Simulation summary

ordered Mg0.2Cd0.8O [#82], -2.25% uniaxial strain parallel to [001] by DFT-r2SCAN (remark: without LO-TO splitting) → highest-frequency Γ mode without LO–TO splitting 517 1/cm
Ga2AlNP2 [P3m1], +3% biaxial strain in the (0001) plane by DFT-r2SCAN → strain energy 19.63 meV/atom, average of the two in-plane principal stresses (tension taken as positive) 5.869 GPa
Co2LaLuSi2 [#74] by TM → DOS near EF (about ±0.4 eV) 0.541 states/eV per atom
I2S2Sn3 [#12] by SCAN+rVV10 → enthalpy of formation -0.5 eV/atom
Fe3N2 [#139], +1.5% uniaxial strain parallel to [100] by BEEF-vdW (remark: not the ground state) → magnetic moment per atom 0.0 Bohr magnetons per atom
PtS2Cl2 [C2/m] by rVV10 → bulk elastic modulus 39 GPa
Al2HfPt4Y [#187] by PET-OMat-S (machine-learned potential) → wavenumber of the lowest-lying optical phonon at the Brillouin zone centre (negative if imaginary) 61.30 1/cm
LiO4RbW [#82] by DFT-r2SCAN → calculated electronic band gap 5.5 eV
ordered Mg0.25Zn0.75S0.5Se0.5 [#156] by PET-OMAD-S (machine-learned potential) (remark: without LO-TO splitting) → highest-frequency Γ mode without LO–TO splitting 350 1/cm
ordered Hg0.2Zn0.8S0.2Te0.8 [#160], -0.5% uniaxial strain parallel to [1-100] by DFT-HSE06 → calculated minimum direct energy gap 0.675 eV, strain energy 0.124 meV/atom, uniaxial stress σ (positive in tension) -0.282 GPa
CrHfAs2 [P-3m1], -1% biaxial strain in the (0001) plane by r2SCAN+SOC → DOS near EF (about ±0.4 eV) 0.403 states/eV per atom, largest single-site spin moment (m_max) 3.240 Bohr magnetons, maximum magnitude of the site-projected orbital moment 0.019 Bohr magnetons
Cd4S3Te [Cm] by Stillinger-Weber (force field) → Hill-averaged shear modulus GH 33.55 GPa, isotropic Young's modulus in the Voigt–Reuss–Hill (VRH) scheme 83.90 GPa, polycrystalline Poisson's ratio ν (Hill average) 0.250, isotropic aggregate VP 4.405 km s⁻¹, polycrystalline shear wave velocity 2.542 km s⁻¹, elastic Debye temperature θD 280.4 K